compound & space group & system & method & remark & result \\
\hline
IrSc$_{6}$Sb$_{2}$ & P31m & neutral V$_\text{Sb}$, 27 atoms/cell & rMS-RPBEl & - & near-Fermi-level density of states (DOS, window half-width ≈ 0.4 eV) 1.071 states/eV per atom \\
TaWMo$_{2}$P$_{4}$ & P3m1 & - & DFT-PBEsol & - & near-Fermi-level density of states (DOS, window half-width ≈ 0.4 eV) 0.402 states/eV per atom \\
MgCa$_{5}$ & P4/mmm & - & DFT-r2SCAN & - & near-Fermi-level density of states (DOS, window half-width ≈ 0.4 eV) 0.998 states/eV per atom \\
VMoW$_{2}$S$_{8}$ & Imm2 & neutral v$_\text{S}$ (site 2 of 4), 24 atoms/cell & N12 & - & near-Fermi-level density of states (DOS, window half-width ≈ 0.4 eV) 0.245 states/eV per atom \\
MoBaSbO$_{6}$ & P312 & - & DFT-r2SCAN & - & near-Fermi-level density of states (DOS, window half-width ≈ 0.4 eV) 0.258 states/eV per atom \\
Au$_{2}$Pd$_{7}$Ta$_{3}$ & I4/mmm & - & DFT-HSE06 & - & near-Fermi-level density of states (DOS, window half-width ≈ 0.4 eV) 0.364 states/eV per atom \\
Y2LuAu5 & Amm2 & - & DFT-PBEsol & - & near-Fermi-level density of states (DOS, window half-width ≈ 0.4 eV) 0.547 states/eV per atom; Voigt–Reuss–Hill shear modulus 35.32 GPa; Hill Young's modulus E$_{H}$ 94.88 GPa; highest Γ-point phonon frequency of the simulation cell 159.7 cm^-1; ν (Hill average) 0.343; aggregate compressional wave velocity V$_{P}$ 3.355 km s⁻¹ \\
HfScBa$_{2}$O$_{6}$ & Fm-3m & neutral O$_\text{i}$, 30 atoms/cell & DFT-r2SCAN & - & near-Fermi-level density of states (DOS, window half-width ≈ 0.4 eV) 0.640 states/eV per atom \\
SnTaHf$_{2}$S$_{8}$ & P3m1 & La$_\text{Hf}$ (site 2 of 2), 1-in-8 replacement & DFT-r2SCAN & - & near-Fermi-level density of states (DOS, window half-width ≈ 0.4 eV) 0.263 states/eV per atom \\
In$_{2}$VTi$_{3}$ & Amm2 & - & DFT-r2SCAN & doubtful & near-Fermi-level density of states (DOS, window half-width ≈ 0.4 eV) 0.673 states/eV per atom; spin polarization near the Fermi level 4.77 %; Voigt–Reuss–Hill shear modulus 36.72 GPa; Hill Young's modulus E$_{H}$ 98.63 GPa; maximum spin magnetic moment on a single atom 2.105 μB; formation energy referenced to the I4/mmm phases of V$_{2}$In and Ti$_{2}$In -17.20 meV per atom \\
CoSrSi & P4/nmm & neutral N$_\text{i}$, 24 atoms/cell & DFT (LDA) & - & near-Fermi-level density of states (DOS, window half-width ≈ 0.4 eV) 0.605 states/eV per atom \\
CuLi$_{4}$Ni$_{7}$ & Pm & - & DFT-PBEsol & - & near-Fermi-level density of states (DOS, window half-width ≈ 0.4 eV) 1.019 states/eV per atom; spin polarization near the Fermi level -30.69 %; maximum spin magnetic moment on a single atom 0.410 μB; formation energy referenced to the Pmm2 phases of Ni$_{7}$Cu$_{5}$ and Ni$_{7}$Li$_{5}$ -13.90 meV per atom \\
BaPt3Cu2 & P6/mmm & - & vdW-DF2 & - & near-Fermi-level density of states (DOS, window half-width ≈ 0.4 eV) 0.494 states/eV per atom \\
MnScAsO & P4/nmm & Hf$_\text{Sc}$, 1-in-8 replacement & DFT-r2SCAN & - & near-Fermi-level density of states (DOS, window half-width ≈ 0.4 eV) 0.410 states/eV per atom; spin polarization near the Fermi level -5.04 %; maximum spin magnetic moment on a single atom 2.212 μB \\
La2Au3AgSi4 & P-4m2 & neutral Ag-on-Au antisite (5-fold site), 30-atom cell & DFT-HSE06 & - & near-Fermi-level density of states (DOS, window half-width ≈ 0.4 eV) 0.264 states/eV per atom \\
Sr2CoMoO6 & I4/m & Ca substituting for Sr, 1 in 6 & DFT-PBEsol & not the ground state & near-Fermi-level density of states (DOS, window half-width ≈ 0.4 eV) 0.340 states/eV per atom; spin polarization near the Fermi level -72.00 %; net spin magnetisation per cell 9 μB; maximum spin magnetic moment on a single atom 2.568 μB \\
ordered HfAs$_{0.5}$P$_{0.5}$ & R-3m & W$_\text{Hf}$, 1-in-32 replacement & DFT-HSE06 & - & near-Fermi-level density of states (DOS, window half-width ≈ 0.4 eV) 0.316 states/eV per atom \\
HfCsTe$_{2}$ & R3m & - & DFT-HSE06 & - & near-Fermi-level density of states (DOS, window half-width ≈ 0.4 eV) 0.407 states/eV per atom \\
SnTi$_{2}$ & P6$_{3}$/mmc & Fe$_\text{Sn}$, 1-in-12 replacement & DFT-PBEsol & - & near-Fermi-level density of states (DOS, window half-width ≈ 0.4 eV) 1.024 states/eV per atom \\
Co$_{12}$Mo$_{2}$WTi & P-6m2 & Re$_\text{Mo}$, 1-in-6 replacement & DFT-HSE06 & - & near-Fermi-level density of states (DOS, window half-width ≈ 0.4 eV) 0.479 states/eV per atom \\
1T'-tantalum(IV) telluride & C2/m & - & r2SCAN+D3(BJ) & - & near-Fermi-level density of states (DOS, window half-width ≈ 0.4 eV) 0.366 states/eV per atom; Voigt–Reuss–Hill shear modulus 27.23 GPa; Hill Young's modulus E$_{H}$ 66.85 GPa; ν (Hill average) 0.228 \\
Al$_{7}$La$_{2}$Mg & P-4m2 & - & MN12-SX & - & near-Fermi-level density of states (DOS, window half-width ≈ 0.4 eV) 0.401 states/eV per atom \\
Ni3CuAl4 & Im-3m & Zn substituting for Al, 1 in 16 & DFT-PBEsol & - & near-Fermi-level density of states (DOS, window half-width ≈ 0.4 eV) 0.366 states/eV per atom \\
Sn$_{3}$Te & P4/mmm & - & DFT (LDA) & - & near-Fermi-level density of states (DOS, window half-width ≈ 0.4 eV) 0.451 states/eV per atom \\